Simulation summary

formula & space group & method & shortest P–neighbor distance in the first coordination shell [Å] & longest center-to-vertex distance in the P coordination polyhedron [Å] \\
\hline
Nb4Ta2AsP5 & Cm & PBE & 2.534 & 2.569 \\